## GaCd2NO2 (Cmc21)
SevenNet-l3i5 (machine-learned potential) results
bulk modulus: 117 GPa